Computed values

Calculations on Bi4As2Se3S in Cm with MACE-MPA-0 (machine-learned potential) yield a lowest optical-branch frequency at the BZ center (negative for an imaginary mode) of 31.52 cm⁻¹.
Calculations on tetragonal RbK2ReO4 in I-4 with GW (G₀W₀@r²SCAN) yield a computed smallest valence-to-conduction band gap at the same k-point of 4.875 eV.